Computed values

(100) tetragonal OSeZr surface (P4/nmm, No. 129), slab thickness = 3.6 Å by DFT-PBEsol -> surface energy per unit area 0.53 J m⁻²
Pd (Fm-3m), (111) surface, 9.1 Å film by DFT-PBE -> surface energy per unit area 1.30 J m⁻² [lab value: Pd (fcc, Fm-3m): mean surface energy = 2.1 J/m²]
(101) tetragonal La2O2Te surface (I4/mmm, No. 139), slab thickness = 11.8 Å by DFT-PBE -> surface energy per unit area 0.73 J m⁻²
(110) B33 NiZr surface, slab thickness = 9.3 Å by DFT-PBE (remark: doubtful: it includes the strain energy of another functional's geometry) -> surface energy per unit area 1.90 J m⁻²
(110) L10 NiPd surface (P4/mmm, No. 123), slab thickness = 9.4 Å by MEAM (force field) -> surface energy per unit area 1.72 J m⁻²
zinc-blende GaSb (F-43m), (110) surface, 13.0 Å film by DFT (LDA) -> surface energy per unit area 0.65 J m⁻²
(10-10) rhombohedral MgNiO2 surface (R-3m, No. 166), slab thickness = 5.2 Å by DFT-PBE -> surface energy per unit area 1.57 J m⁻²
(111) cubic Co3Cu surface (Pm-3m, No. 221), slab thickness = 8.2 Å by PW91 (remark: doubtful: it includes the strain energy of another functional's geometry) -> surface energy per unit area 1.81 J m⁻²
(11-20) trigonal AsIn3PSb surface (P3m1, No. 156), slab thickness = 4.4 Å by PBE+D3(BJ) (remark: doubtful: it includes the strain energy of another functional's geometry) -> surface energy per unit area 0.51 J m⁻²
(11-20) trigonal GeS6SrTe surface (P312, No. 149), slab thickness = 9.5 Å by DFT-r2SCAN (remark: doubtful: it includes the strain energy of another functional's geometry) -> surface energy per unit area -0.10 J m⁻²
rock-salt RbF (Fm-3m), (001) surface, 11.2 Å film by SevenNet-l3i5 (machine-learned potential) -> surface energy per unit area 0.16 J m⁻²
(10-10) hexagonal CrPTi surface (P-62m, No. 189), slab thickness = 11.0 Å by PET-OMat-S (machine-learned potential) -> surface energy per unit area 2.36 J m⁻²
(100) orthorhombic MoW surface (Cmmm, No. 65), slab thickness = 9.5 Å by DFT-PBE -> surface energy per unit area 3.59 J m⁻²
(110) B2 MgSc surface, slab thickness = 7.6 Å by DFT (LDA) -> surface energy per unit area 1.21 J m⁻²
(110) rutile GeO2 surface (P42/mnm, No. 136), slab thickness = 15.7 Å by DFT-PBEsol -> surface energy per unit area 1.06 J m⁻²
(100) tetragonal Bi2NbO8V surface (I-4m2, No. 119), slab thickness = 11.1 Å by DFT-r2SCAN -> surface energy per unit area 0.38 J m⁻²
L10 NiFe (P4/mmm), (110) surface, 8.9 Å film by DFT (LDA) (remark: doubtful: it includes the strain energy of another functional's geometry) -> surface energy per unit area 3.00 J m⁻²
(11-20) hexagonal N2NbTa surface (P-6m2, No. 187), slab thickness = 7.3 Å by DFT-PBE (remark: doubtful: it includes the strain energy of another functional's geometry) -> surface energy per unit area 3.07 J m⁻²
HfZrO4 (Pmmn), (100) surface, 7.1 Å film by DFT-r2SCAN (remark: doubtful: it includes the strain energy of another functional's geometry) -> surface energy per unit area 1.25 J m⁻²
(11-20) α-GeTe surface (R3m, No. 160), slab thickness = 4.2 Å by PW91 -> surface energy per unit area 0.18 J m⁻²
(110) orthorhombic SSeSn surface (Imma, No. 74), slab thickness = 10.6 Å by DFT (LDA) (remark: doubtful: it includes the strain energy of another functional's geometry) -> surface energy per unit area 0.44 J m⁻²
(11-20) rhombohedral BGaP2 surface (R3m, No. 160), slab thickness = 3.5 Å by DFT (LDA) -> surface energy per unit area 0.72 J m⁻²
(100) orthorhombic MgN4Sr4Zn surface (Cmmm, No. 65), slab thickness = 10.8 Å by DFT (LDA) (remark: doubtful: it includes the strain energy of another functional's geometry) -> surface energy per unit area 0.75 J m⁻²
(110) orthorhombic SiTi2Zn surface (Pmmm, No. 47), slab thickness = 6.8 Å by PET-OMat-S (machine-learned potential) -> surface energy per unit area 1.56 J m⁻²
(001) monoclinic P2Pd surface (C2/c, No. 15), slab thickness = 9.9 Å by PET-OMat-S (machine-learned potential) -> surface energy per unit area 1.39 J m⁻²
(101) tetragonal Cu2HgI4 surface, slab thickness = 10.8 Å by DFT (LDA) -> surface energy per unit area 0.28 J m⁻²
GaAl2Sb3 (P3m1), (11-20) surface, 8.7 Å film by DFT-PBE (remark: doubtful: it includes the strain energy of another functional's geometry) -> surface energy per unit area 0.50 J m⁻²
(10-10) hexagonal CaMg4Sr surface (P63mc, No. 186), slab thickness = 16.5 Å by DFT-PBEsol -> surface energy per unit area 0.62 J m⁻²
rock-salt ScN (Fm-3m), (001) surface, 17.9 Å film by PW91 (remark: doubtful: it includes the strain energy of another functional's geometry) -> surface energy per unit area 1.24 J m⁻²
(110) tetragonal LaLuN2 surface (P4/mmm, No. 123), slab thickness = 7.5 Å by MACE-MPA-0 (machine-learned potential) -> surface energy per unit area 0.54 J m⁻²
(10-10) hexagonal HfNi2Sb surface (P63/mmc, No. 194), slab thickness = 10.8 Å by WC (remark: doubtful: it includes the strain energy of another functional's geometry) -> surface energy per unit area 2.24 J m⁻²
(11-20) hexagonal AuPt surface (P-6m2, No. 187), slab thickness = 12.5 Å by DFT-r2SCAN -> surface energy per unit area 1.42 J m⁻²